crystal  space group  case  method  remark  conduction band minimum below the vacuum level [eV]
Cu2ZnSiSeS3  Cm  (110) surface, top layer half a plane of Zn, then Se, from the bulk band edges  r2SCAN  -  3.48
CaCr(PO4)2  C2/m  (11-2) surface, top layer O, then O, from the bulk band edges  HSE06  -  6.95
Ca5Ge3O11  P-1  (100) surface, top layer 2 O, then Ca (out of CaGe), Ge (out of CaGe) and 2 O, from the bulk band edges  HSE06  -  1.81
Ba2TmCu3O6  P4/mmm  (103) surface, top layer O, then O and O, from the bulk band edges  r2SCAN  4f levels left out  4.18
HfGe2O6  C2/c  (11-1) surface, ending in O over Ge, from the bulk band edges  HSE06  -  3.55
Ge4SeS3  Pm  (103) surface, top layer S (out of GeSeS), then Ge, Ge, half a plane of S and GeSeS, from the bulk band edges  r2SCAN+rVV10  -  4.13
Sr3Ga4O9  P-1  (010) surface, ending in O over Ga, from the bulk band edges  HSE06  -  2.65
Sr2NdBiO6  P2_1/c  (11-3) surface, top layer O (out of 3 O), then 2 O (out of 3 O) and O, from the bulk band edges  HSE06  4f levels left out  3.12
ScZrMoO6  P4_2nm  (100) surface, top layer O, then 2 O, from the bulk band edges  r2SCAN+U  -  5.01
orthorhombic CsPbBr3  Pnma  (001) surface, ending in Br over Cs, from the bulk band edges  r2SCAN+rVV10  -  2.86
LiSr2Fe2N3  C2/c  (110) surface, ending in FeN over Sr, from the bulk band edges  HSE06  -  1.60
SrCa5O6  C2/m  (131) surface, top layer SrCa5O6, then SrCa5O6, from the bulk band edges  HSE06  -  -0.32
C8H6Br2Cl2CuN4  P2_1/c  (100) surface, top layer Br, then Cl, from the bulk band edges  r2SCAN+rVV10  -  5.26
La5Gd3O12  P1  (001) surface, top layer La3GdO6, then LaO2 and La2O, from the bulk band edges  HSE06  -  0.16
BaMg2OsH8  P4_2/mmc  (102) surface, top layer half a plane of H, then Ba, from the bulk band edges  r2SCAN  -  2.05
Bi2SnTe4  R-3m  (10-17) surface, top layer Te, then Bi2SnTe2, from the bulk band edges  r2SCAN+rVV10  -  4.05